DFT results

amorphous Ga2O3 (a-Ga2O3), Ga atom (neighbours O at 1.83, 1.86 and 1.87 Å; H at 1.55 Å; nearest metal Ga at 3.04 Å; 1.55 Å from the defect) at an O vacancy with one H 2.9 Å away (charge -1; as H on metal; the missing O was bonded to 3 Ga; the metals nearest to the vacant site are Ga at 1.3 Å, Ga at 1.6 Å, Ga at 2.6 Å, Ga at 3.5 Å and Ga at 3.5 Å) by HSE06 on r²SCAN geometries (remark: such values missed their lab check; a learned potential made the glass; metals trap two of the electrons) => ⁷¹Ga QCC (C_Q) 15.4 MHz, EFG asymmetry parameter η 0.86